Simulation summary

cubic barium stannate [Pm-3m] by LDA (remark: doubtful: the result may owe much to the strain of another method's geometry) → calculated minimum direct energy gap 1.133 eV [measured: smallest direct gap 3.5 eV (single crystal, onset of direct absorption, approximate, ellipsometry)]
AgHg₂GaTe₄ [I-42m] by HSE06 → calculated minimum direct energy gap 0.558 eV, directionally averaged hole effective mass (harmonic mean) 0.148 mₑ
PtSe2 [Fd-3m], on the lattice of PtS2 by HSE06 → calculated minimum direct energy gap 1.276 eV
Zn₃CdSSe₂Te [P1], uniaxial [001] strain of -0.8% by HSE06 → calculated minimum direct energy gap 2.020 eV